Calculated properties

Formula & Space group & System & Theory & Remark & Result \\
\hline
Hf4MgN5 & - & (001)-oriented film, thickness ≈ 9 Å, indexed as {100} in the underlying cubic cell & rev-vdW-DF2 & - & N(E) within ~0.2 eV of E_F 0.158 states/eV per atom \\
Y3Ag8 & C2/m & (110) surface, 7.6 Å film & r2SCAN & doubtful: the cells may differ in a second way, such as a distortion that only some of them made, so their differences needn't come from the stated change & N(E) within ~0.2 eV of E_F 0.589 states/eV per atom \\
cubic ZnPtHfMg & F-43m, #216 & (110) face, 6.8 Å slab & LDA & - & N(E) within ~0.2 eV of E_F 0.701 states/eV per atom \\
cubic SnZnRhRu & F-43m, #216 & (110) face, 6.5 Å slab & PBEsol & - & N(E) within ~0.2 eV of E_F 0.745 states/eV per atom \\
Heusler TiCo2Sn & Fm-3m & (110) surface, 6.4 Å film & PBEsol & - & N(E) within ~0.2 eV of E_F 0.693 states/eV per atom; spin polarization P close to the Fermi level -0.66 %; largest atomic spin magnetic moment 0.156 μB \\
orthorhombic YGeBi & Cmcm, #63 & (001) face, 12.4 Å slab & HISS & - & N(E) within ~0.2 eV of E_F 0.392 states/eV per atom \\
Ag2Au8Sc & - & (100)-oriented film, ~14 Å thick, indexed on the ordered crystal's axes, outermost Ag replaced by Zn & r2SCAN & - & N(E) within ~0.2 eV of E_F 0.285 states/eV per atom \\
TaNi7As2 & I4/mmm & (100) surface, 5.5 Å film & HSE06 & - & N(E) within ~0.2 eV of E_F 0.547 states/eV per atom \\